1. GeAs2O7 (P63/m): HSE06+BSE binding energy of the lowest zero-momentum exciton 0.661 eV, index of refraction at 589 nm (excitons included) 1.833
2. C6H3I2NSe3 (P-1), -1.5% uniaxial strain along [010]: r2SCAN+D3(BJ) strain energy 0.157 meV atom⁻¹, uniaxial stress (tension positive) -0.176 GPa